compound	symmetry	method	magnetic moment [Bohr magnetons per atom]
Nb5CrMn4	P4/mmm	MS0	0.01